Calculated properties

L12 Ni3Fe in Pm-3m, Re substituting for Fe, 1 in 8
functional: DFT (PBEsol)
DOS near E_F (about ±0.4 eV): 0.942 states/eV per atom
spin polarization near E_F: -48.73 %
M_tot per cell: 34.16 μ_B
maximum spin magnetic moment on a single atom: 3.002 μ_B

Hf2Zr2S7Te in Pm, Se substituting for S (site 3 of 7), 1 in 14
functional: HISS
DOS near E_F (about ±0.4 eV): 0.038 states/eV per atom

Cu3AsS4 in Pmn21, Ga substituting for Cu (site 1 of 2), 1 in 12
functional: DFT (PBEsol)
DOS near E_F (about ±0.4 eV): 0.377 states/eV per atom

vanadium gold carbide (V4AuC3) in No. 194, substitutional Ni on the Au site (Ni(Au)), 25% Ni
functional: r2SCAN+SOC
DOS near E_F (about ±0.4 eV): 0.576 states/eV per atom

scandium telluride (ScTe) in No. 194
functional: DFT (PBEsol)
DOS near E_F (about ±0.4 eV): 0.622 states/eV per atom

Fe2RhPd in P4/mmm, neutral Pd vacancy, 32-atom cell
functional: r2SCAN+rVV10
DOS near E_F (about ±0.4 eV): 0.650 states/eV per atom
M_tot per cell: 0.001 μ_B
maximum spin magnetic moment on a single atom: 3.412 μ_B

Pt6Pd2Cu in P-6m2, Ir substituting for Pt (next to 3 Pd and 9 Pt), 16.7% Ir
functional: DFT (PBEsol)
DOS near E_F (about ±0.4 eV): 1.299 states/eV per atom

MgAg2AsS4 in I-4, Cd substituting for Ag (site 2 of 2), 1 in 8
functional: hybrid DFT (HSE06)
DOS near E_F (about ±0.4 eV): 0.141 states/eV per atom